First-principles data

crystal; system; functional; remark; ⁷¹Ga C_Q magnitude averaged over all sites [MHz]; ⁷¹Ga QCC C_Q (mean magnitude over the 23 atoms with oxygen coordination number 4) [MHz]
low-density amorphous InGaZnO₄ (4.75 g/cm³); 24 Ga atoms, defect-free quenched configuration #3; r²SCAN; "such values missed their lab check; a learned potential made the glass"; 16.2; 16.3